{"formula": "zinc-blende ZnO", "case": "applied [110]–[001] shear of +3.38%", "xc": "DFT (PBEsol)", "remark": "doubtful", "median ħω of optical transitions [eV]": 4.790}
{"formula": "orthorhombic TiWO5", "sg": "Amm2", "xc": "LAK", "density of states within about 0.2 eV of the Fermi energy [states/eV per atom]": 0.077}
{"formula": "rhombohedral Pd3Ni3Ag2AuSn6", "sg": "R3", "xc": "HSE06 hybrid DFT", "density of states within about 0.4 eV of the Fermi energy [states/eV per atom]": 0.273}
{"formula": "CuNbO3", "sg": "C2/m", "experimental value": "band gap 2.0 eV (monoclinic)", "xc": "HSE06 hybrid DFT", "calculated Eg [eV]": 2.32}